Simulation summary

Pd₂GeSi (Pmn2₁, #31), (100) biaxial strain, ε = +1%; DFT (PBEsol); distance from Si to its farthest first-shell neighbor: 2.857 Å; relative change in the (100) interplanar spacing: -1.763 %
SiSn (Cm); DFT (PBE); ΔEf: 0.14 eV atom⁻¹
LaBi2 (Cmce); DFT (PBEsol); N(E) within ~0.4 eV of EF: 0.449 states/eV per atom
zinc-blende SnSb; SCAN; ΔEf: 0.25 eV atom⁻¹
Sn₂CO₂ (I-4m2, #119), P = 6 GPa; DFT (PBEsol); average volume per atom: 13.5 Å3/atom
HfGeO₄ (P-4m2, #115); DFT (PBE) (remark: doubtful); mh* (harmonic average over directions): 1.696 m0
BaSrTiRuO6 (P4mm), -0.75% biaxial strain in the (110) plane; vdW-DF2; calculated band gap: 0.00 eV
ScTiO₃ (R-3c, #167); r2SCAN meta-GGA; net magnetic moment μ: 0.20 Bohr magnetons per atom